Computed values

| compound | symmetry | theory | ΔEf [eV atom⁻¹] | experimental value |
|---|---|---|---|---|
| Zn7S2Se3Te2 | R3m | r2SCAN+rVV10 | -0.75 | - |
| InScAlN3 | C2/m | DFT (r2SCAN) | -1.06 | - |
| Rh3AsP | I2_12_12_1 | optPBE-vdW | -0.49 | - |
| selenious anhydride (SeO2) | Aea2 | r2SCAN+rVV10 | -0.61 | SeO2 (P42/mbc): formation enthalpy -230 kJ/mol (298 K) |